Calculated properties

Q: What does harmonic transition-state theory on RPBE//rev-vdW-DF2 give for the H-transfer step from adsorbed CH₃CH₂I to the Mo(110) surface, CH₃CH₂I* → CH₂CH₂I* + H* (remark: the path may rise further; only an estimate, as no saddle converged; further bonds break past the saddle)?
A: The log10 of the forward rate constant in s⁻¹ (200 °C) is 9.3, the log10 of the forward rate constant in s⁻¹ (300 °C) is 9.8, the log10 of the forward rate constant in s⁻¹ (400 °C) is 10.1 and the log10 of the reaction probability per collision from the gas (300 °C) is -1.8.

Task: estimate the harmonic transition-state theory on optB88-vdW//rev-vdW-DF2 result for the decomposition of the RuI adsorbate to Ru and I adatoms on ruthenium (0001) (remark: the same calculation in rev-vdW-DF2 missed its lab check on barriers; a pose with a barely broken bond is lower; an earlier saddle may be higher).
Answer: log10 of the forward rate constant in s⁻¹ (200 °C) 11.8, log10 of the forward rate constant in s⁻¹ (300 °C) 11.9 and log10 of the forward rate constant in s⁻¹ (400 °C) 11.9

Task: estimate the harmonic transition-state theory on RPBE//rev-vdW-DF2 result for CH₃OH(ads) → CH₂OH(ads) + H(ads) on Rh(111) at a CO precoverage of 9.9 nm⁻² (supercell area of 1.01 nm²) (remark: the barrier may be too high, as the path starts above the reactants' lowest state; the reactant is unbound in this method, so this means little).
Answer: log10 of the forward rate constant in s⁻¹ (200 °C) 5.0, log10 of the forward rate constant in s⁻¹ (300 °C) 6.4 and log10 of the forward rate constant in s⁻¹ (400 °C) 7.4